DFT-HSE06 run on regular Ga-O bond near the interface of amorphous SiO2 on β-Ga2O3(-201), 0.0 Å into the β-Ga2O3 from interface 1, total charge 0, reaction: Ga-O + NH3 → Ga-NH2 + H-O (remark: one path at one site in one model; an end point may not be fully relaxed; the climb out of an intermediate well exceeds this barrier; more than one step, with one saddle converged; not checked against measurements) finished: reverse barrier = 0.24 eV
rev-vdW-DF2//r²SCAN+rVV10 run on H-terminated Si(111) (one H per surface Si atom), etch step (*Si)SiI3 + HI(g) → *SiH + SiI4(g) (HI breaking the last Si-Si back bond; once the site has reacted with 2 HI), lateral cell size: 1.15 nm² (remark: r2SCAN+rVV10 missed its lab check on barriers; a lower path may exist; may include the relief of strain in an etched pit; other bonds change too) finished: reverse barrier (from the adsorbed products) = 2.03 eV
r²SCAN+rVV10 run on α-quartz SiO2(0001) with a surface F density of 9.7 nm⁻², etch step (*O)2SiF2 + HF(g) + NH3(g) → (*O)SiF3 + *OH + NH3(g) (HF breaking the Si-O back bond, with NH3 as the proton's relay), lateral cell size: 1.44 nm² (remark: this method missed its lab check on barriers; a barrierless path may exist; a higher saddle may lie on the way; the saddle covers only a later part of the step; the saddle covers only part of the step) finished: reverse barrier (from the adsorbed products) = 0.08 eV
rev-vdW-DF2//r²SCAN+rVV10 run on hydroxylated wurtzite ZnO(0001), with 5.6 bridging OH per nm², reaction O-ZnEt* + H2O2 → O-Zn(OEt)* + H2O (oxidant's insertion; following O-H* + ZnEt2 → O-ZnEt* + C2H6; the grafted Zn is bonded to one O and one OH of the surface), 1.08 nm² cell (remark: not checked against measurements; a higher saddle may lie on the way; other bonds change too; the polar slab has an unscreened field; the saddle covers only a later part of the step; the saddle covers only part of the step) finished: reverse barrier (from the adsorbed products) = 2.90 eV
RPBE//r²SCAN+rVV10 run on amorphous InGaZnO4 (bare surface), etch step *GaF + HF(g) → *GaF-F + H (on 1 O), where F is shared with In (HF splitting its H-F bond; once the site has reacted with 1 HF), at a site with one Ga that starts bonded to O at 1.87, O at 1.89, O at 1.90, O at 1.94 and F at 2.20 Å, 1.16 nm² cell (remark: not checked against measurements; a barrierless path may exist; a higher saddle may lie on the way; one patch of a glass that a learned potential made; the product is barely a minimum; the reference surface relaxed to a lower form; the saddle covers only a later part of the step; the saddle covers only part of the step) finished: reverse barrier = -0.08 eV
rev-vdW-DF2//r²SCAN+rVV10 run on otherwise clean InP(111)A with the 2×2 reconstruction, reaction C(CH3)3* → H* + CH2C(CH3)2(g) (β-hydride elimination; the group's β H atom goes to the In atom that bore the alkyl) at two bonded surface atoms (In-C(CH3)3 and bare P), 1.80 nm² simulation cell (remark: not checked against measurements; its electronic state is in doubt; the saddle covers only part of the step) finished: reverse barrier (from the adsorbed products) = 0.71 eV
RPBE//r²SCAN+rVV10 run on hydroxylated anatase TiO2(001) (4.7 terminal OH nm⁻²), reaction OH* + HCOOH → O2CH* + H2O (surface group's replacement), 1.28 nm² simulation cell (remark: not checked against measurements; a higher saddle may lie on the way; the saddle covers only a later part of the step; the saddle covers only part of the step) finished: reverse barrier (from the adsorbed products) = -0.10 eV
HSE06-D3(BJ)//r²SCAN+rVV10 run on amorphous Si2N2O with 1.7 NH2, 3.4 OH and 3.4 NH per nm², reaction NH2* + H2S → SH* + NH3 (surface group's replacement), 1.18 nm² cell (remark: not checked against measurements; a higher saddle may lie on the way; its edge-sharing tetrahedra may be unusually reactive; one patch of a glass that a learned potential made; the by-product is still bonded) finished: reverse barrier (from the adsorbed products) = 0.19 eV
r²SCAN+rVV10 run on monoclinic-phase ZrO2(-111) after hydroxylation, with 2.3 nm⁻² terminal OH, 2.3 nm⁻² bridging OH and 2.3 nm⁻² H2O, etch step *Zr + *OH + HF(g) + NH3(g) → *Zr-F + H2O(g) + NH3(g) (HF turning OH into H2O, with NH3 as the proton's relay), lateral cell size: 1.33 nm² (remark: not checked against measurements; a higher saddle may lie on the way; the product is barely a minimum; the saddle covers only a later part of the step; the saddle covers only part of the step) finished: reverse barrier (from the adsorbed products) = 0.01 eV
r²SCAN+rVV10 run on Ge(001)-(2×1) with all other surface sites capped by H, reaction Si3H8(g) → Si2H5* + SiH3* (dissociative adsorption; Si2H5 goes to the Ge atom and SiH3 to the Sn atom) at the two atoms of one dimer (bare Ge and bare Sn), 2.56 nm² simulation cell (remark: this method missed its lab check on barriers; one fragment hasn't reached its own site; other bonds change too) finished: reverse barrier = 0.30 eV
HSE06-D3(BJ)//r²SCAN+rVV10 run on adsorbate-free GaP(110), etch step CF4(g) → CF3 (near the surface, with no covalent bond to it) + F (on 1 Ga) (CF4 breaking its C-F bond), in-plane supercell area: 1.25 nm2 (remark: not checked against measurements; a spin crossing wasn't calculated; its electronic state is in doubt) finished: reverse barrier = 0.38 eV
rev-vdW-DF2//r²SCAN+rVV10 run on Ge(100)-(2×1):H with one H per dimer atom, etch step (*Ge)GeCl3 → *GeCl + GeCl2(g) (GeCl2 leaving; once the site has reacted with 2 HCl), lateral cell size: 1.28 nm² (remark: r2SCAN+rVV10 missed its lab check on barriers; may include the relief of strain in an etched pit) finished: reverse barrier (from the adsorbed products) = 0.26 eV
HSE06-D3(BJ)//r²SCAN+rVV10 run on otherwise H-covered Ge(001)-2×1, reaction SiHCl3(g) → SiHCl2* + Cl* (dissociative adsorption; SiHCl2 goes to the Ge atom and Cl to the Ga atom) at the two atoms of one dimer (bare Ge and bare Ga), 2.56 nm² cell (remark: r2SCAN+rVV10 missed its lab check on barriers; its electronic state is in doubt) finished: reverse barrier = 1.42 eV
r²SCAN+rVV10 run on adsorbate-free InAs(110), etch step *InBr + Br2(g) → *InBr-Br + Br (on 1 As), where Br is shared with In (Br2 splitting its Br-Br bond; once the site has reacted with 1 Br2), in-plane supercell area: 1.57 nm2 (remark: not checked against measurements; a barrierless path may exist; a higher saddle may lie on the way; a lower path may exist; other bonds change too; the product isn't quite the equation's; the saddle covers only a later part of the step; the saddle covers only part of the step) finished: reverse barrier = 0.04 eV
HSE06-D3(BJ)//r²SCAN+rVV10 run on (100)-oriented Si0.5Ge0.5 with a 2×1 surface whose dimer atoms each carry one H, etch step (*Si)GeF3 + HF(g) → *SiH + GeF4(g) (HF breaking the last Ge-Si back bond; once the site has reacted with 2 HF), reaction site: Ge, initial bonds to F: 1.73, 1.75 and 1.75 Å, to Si: 2.39 Å, bond broken: 2.39 Å, cell area: 1.22 nm² (remark: r2SCAN+rVV10 missed its lab check on barriers; may include the relief of strain in an etched pit; one random arrangement of the alloy) finished: reverse barrier (from the adsorbed products) = 1.95 eV
rev-vdW-DF2//r²SCAN+rVV10 run on AlN(10-10) surface passivated with one fluorine atom on every top-layer aluminum and one hydrogen atom on every top-layer nitrogen, etch step *Al + *NH2 + HF(g) → *Al-F + NH3(g) (HF turning NH2 into NH3; once the site has reacted with 1 HF), lateral cell size: 0.93 nm² (remark: not checked against measurements; a higher saddle may lie on the way; the saddle covers only a later part of the step; the saddle covers only part of the step) finished: reverse barrier (from the adsorbed products) = 1.61 eV
HSE06-D3(BJ)//r²SCAN+rVV10 run on clean (10-10) surface of GaN, reaction WF6 → WF5* + F* (dissociative adsorption), 0.99 nm² simulation cell (remark: r2SCAN+rVV10 missed its lab check on barriers; a higher saddle may lie on the way; the saddle covers only a later part of the step; the saddle covers only part of the step) finished: reverse barrier = 0.08 eV
HSE06-D3(BJ)//r²SCAN+rVV10 run on β-Si3N4(0001) with mixed NH2 (6.0 per nm²) and NH (6.0 per nm²) termination, reaction N-MoF5* + N2H4 → N-MoF4(NHNH2)* + HF (co-reactant's ligand exchange; following N-H* + MoF6 → N-MoF5* + HF; the grafted Mo is bonded to one N of the surface; one surface proton has also moved), 1.50 nm² simulation cell (remark: r2SCAN+rVV10 missed its lab check on barriers; a higher saddle may lie on the way; the saddle covers only a later part of the step; the saddle covers only part of the step) finished: reverse barrier (from the adsorbed products) = 0.53 eV
RPBE//r²SCAN+rVV10 run on bare Ta(110), reaction RuCp2 → Ru(C5H5)* + C5H5* (dissociative adsorption), 1.23 nm² cell (remark: r2SCAN+rVV10 missed its lab check on barriers; a higher saddle may lie on the way; the saddle covers only a later part of the step; the saddle covers only part of the step) finished: reverse barrier = 1.74 eV
RPBE run on SiO2 on a Si(001) substrate (model #3), Si dangling bond (backed by three Si, a centre of the Pb family) near the interface, 0.9 Å into the Si from interface 1, total charge 0, reaction: Si-H + HF → Si-F + H2 (remark: one path at one site in one model; the products have a lower arrangement; not checked against measurements) finished: reverse barrier = 1.75 eV, reaction energy (final less initial state) = -0.34 eV
DFT-HSE06 run on nitrogen vacancy near the Al2SiO5/GaN(0001) interface, 4.1 Å into the GaN from interface 1, the Ga face, (0001), of GaN against Al2SiO5, total charge +1, reaction: the N vacancy + H2 → 2 H on its cations (remark: one path at one site in one model; the H2 is bound to the site; more than one step, with one saddle converged; not checked against measurements) finished: reverse barrier = 1.81 eV
DFT-r2SCAN run on O vacancy near the interface of orthorhombic HfO2(100) on amorphous SiO2, 5.0 Å into the amorphous SiO2 from interface 1, total charge +1, reaction: Si-H-Si → Si-Si + H on a nearby anion (remark: one path at one site in one model; may include a change elsewhere in the stack; the end differs between HSE06 and r2SCAN; not checked against measurements) finished: reverse barrier = 0.30 eV, reaction energy (final less initial state) = 1.23 eV
r²SCAN+rVV10 run on Si dangling bond back-bonded to three Si atoms near the HfO2/Si(001) interface, 0.7 Å into the Si from interface 2, the lower (001) face of Si against HfO2, total charge 0, reaction: Si• + H2S → Si-SH + H (remark: one path at one site in one model; a route with other bond changes is lower; the released atom ends up bonded, not free; not checked against measurements) finished: reverse barrier = 0.97 eV
DFT-HSE06 run on a regular Si-O bond near the interface of SiO2 on 4H-SiC(11-20), 0.2 Å into the 4H-SiC from interface 1, total charge 0, reaction: Si-O + H2O → Si-OH + H-O (remark: one path at one site in one model; may include a change elsewhere in the stack; the products have a lower arrangement; not checked against measurements) finished: reverse barrier = 1.38 eV, reaction energy (final less initial state) = 2.00 eV